Calculated properties

r²SCAN+rVV10 predicts that one Kr atom in amorphous Y2Si2O7 (at one cell's bottleneck, in a ring of 2 Y, 5 Si and 7 O atoms, centred 1.41 Å from the nearest atom of the undisturbed glass, closest contact Kr to O 2.57 Å, at the transition state) (remark: a learned potential made the glass; bonds of the glass change; a lower path may be missing) has a Bader charge of Kr of 0.02 e, a largest displacement of an atom of the glass of 1.67 Å, a strain energy of the glass of 3.04 eV and a strain energy that stays once the gas is removed of 0.54 eV.

r²SCAN+rVV10 gives one Kr atom in amorphous MgSiO3 (at one cell's bottleneck, in a ring of 4 Mg, 3 Si and 7 O atoms, centred 1.56 Å from the nearest atom of the undisturbed glass, closest contact Kr to O 2.58 Å, at the transition state) (remark: a learned potential made the glass; bonds of the glass change; a lower path may be missing) a Bader charge of Kr of -0.02 e, a largest displacement of an atom of the glass of 1.62 Å and a strain energy of the glass of 2.57 eV.